Calculated properties

When Cs4CrSe4 in I-42m is calculated with DFT (PBEsol), the net spin moment is 0.22 Bohr magnetons per atom.
We ran DFT (r2SCAN) on CaY2HfAs4 in P2/m and found that its lattice parameter a is 6.975 Å, its unit-cell parameter b is 4.043 Å and its unit-cell edge length c is 7.059 Å.